At the hybrid DFT (HSE06) level, rhombohedral HgZn3Mg4F8 in R-3m (remark: doubtful: it includes the strain energy of another functional's geometry) shows a ΔH_mix relative to MgHgF2 (R-3m) and MgZnF2 (R-3m) of -3.362 meV atom⁻¹.